DFT results

KTlO2 (R-3m) (at 300 K) was studied in r2SCAN, where its lattice thermal conductivity equals 4.7 W/(m K), its isotopically pure lattice thermal conductivity equals 4.7 W/(m K), its lattice thermal conductivity in 100 nm grains equals 3.6 W/(m K), its lattice thermal diffusivity equals 2.0 mm²/s, its isochoric heat capacity equals 2.34 MJ/(m³ K) and its heat capacity weighted anharmonic linewidth percent of frequency equals 4.3.